Calculated properties

We ran r2SCAN on Al1 La17 Si18 Zn17 Zr1 (#25) and found that its magnetic moment per atom is 0.0 μ_B/atom.

When As2 Cd1 La2 P2 (#4) is calculated with r2SCAN, the magnetic moment per atom is 0.0 μ_B/atom.

When In3N2 (P3m1) is calculated with PBEsol, the magnetic moment per atom is 0.0 μ_B/atom.

We ran r2SCAN on Cd2AuAlS4 (I-42m) and found that its magnetic moment per atom is 0.0 μ_B/atom.

When Ba2 P1 (#225) is calculated with r²SCAN+rVV10 (remark: the magnetic order is undecided), the magnetic moment per atom is 0.2 μ_B/atom.

We ran r²SCAN+rVV10 on Bi1 Ta26 W3 (#123) and found that its magnetic moment per atom is 0.0 μ_B/atom.

We ran HSE06 on Cu6PtO8 (C2/m) and found that its magnetic moment per atom is 0.0 μ_B/atom.

When Ag3 As1 O4 (#121) is calculated with r2SCAN, the magnetic moment per atom is 0.0 μ_B/atom.

When As3 C12 Ge3 Ta4 V12 (#25) is calculated with r2SCAN (remark: the magnetic order is undecided), the magnetic moment per atom is 0.0 μ_B/atom.

We ran r2SCAN on Li2 N4 Zr3 (#166) and found that its magnetic moment per atom is 0.0 μ_B/atom.

We ran r2SCAN on Co2 Lu2 O7 (#227) and found that its magnetic moment per atom is 0.0 μ_B/atom.

When Al23O7 (P3m1) is calculated with PBEsol, the magnetic moment per atom is 0.0 μ_B/atom.

We ran r²SCAN+U on Ca1 Li2 O4 Ti1 (#121) and found that its magnetic moment per atom is 0.0 μ_B/atom.

We ran r2SCAN on Al1 Bi1 O6 W1 (#143) and found that its magnetic moment per atom is 0.0 μ_B/atom.

We ran r2SCAN on Be1 Ga2 O7 Sm2 (#113) (remark: 4f moments left out) and found that its magnetic moment per atom is 0.0 μ_B/atom.

We ran r²SCAN+rVV10 on Br1 F3 Ge2 (#19) and found that its magnetic moment per atom is 0.0 μ_B/atom.

When C2 Pa1 Ta1 (#62) is calculated with r2SCAN, the magnetic moment per atom is 0.0 μ_B/atom.

When Ni2 U1 Zn3 (#44) is calculated with r2SCAN, the magnetic moment per atom is 0.0 μ_B/atom.

When Co1 Mn1 O10 Si2 Sr2 (#14) is calculated with r2SCAN, the magnetic moment per atom is 0.0 μ_B/atom.

We ran r²SCAN+D4 on Ta3Nb2O11ClF (Cmcm) and found that its magnetic moment per atom is 0.0 μ_B/atom.

When Cs1 Lu7 Na2 O12 (#12) is calculated with r2SCAN, the magnetic moment per atom is 0.0 μ_B/atom.

When Ca3Mg3Te2O12 (P1) is calculated with r²SCAN+rVV10, the magnetic moment per atom is 0.0 μ_B/atom.

When Cu1 In41 Na1 Ni18 (#1) is calculated with r2SCAN, the magnetic moment per atom is 0.0 μ_B/atom.

We ran HSE06 on Zn4Be6Ge3Si7N20 (Pc) and found that its magnetic moment per atom is 0.0 μ_B/atom.